DFT results

B4 zinc monoxide, pair made of a copper dopant on a zinc site and an indium dopant on a zinc site, defect charge of 0
functional: r2SCAN
QTAIM charge of a single Zn atom 3.8 Å away from the defect centre: 1.27 e
Zn Bader charge (mean of 2 atoms, 4.0 Å from defect centre): 1.27 e
Zn Bader charge (mean of 2 atoms, 4.3 Å from defect centre): 1.27 e
QTAIM charge of a single O atom 4.4 Å away from the defect centre: -1.27 e
QTAIM charge of a single Zn atom 4.6 Å away from the defect centre: 1.27 e

InGaZnO4 (indium gallium zinc oxide) [P2/m, No. 10], gallium vacancy, Ga and Zn ordered in rows, charge -3, atom: Zn with 5 O at 1.96 to 2.09 Å, 3.0 Å from the defect
functional: r2SCAN
ground-state partial charge on zinc from Bader analysis: 1.34 e
Bader charge difference Δq of Zn (defective minus pristine crystal): 0.01 e